Calculated properties

[r²SCAN+DMFT at 600 K with a fixed double counting, paramagnetic] Ti3VMo in P21/m: energy gap from paramagnetic DMFT = 0.0 eV, DMFT mass enhancement = 1.25, coefficient of the T-linear electronic heat capacity per formula unit in DMFT = 19.6 mJ/(mol K²), largest DMFT instantaneous on-site magnetic moment (z component) = 1.97 μ_B, largest long-lived local moment along one axis in paramagnetic DMFT = 0.50 μ_B
[r²SCAN+rVV10] monoclinic boron carbide in Cm, (201) slab (remark: may be polar): surface formation energy = 3.86 J/m^2
[r2SCAN] monoclinic Au6Ga5 in Cm: enthalpy of formation = -0.09 eV atom⁻¹
[r2SCAN] ScGe in Fm-3m: cell volume per atom = 21.0 A^3/atom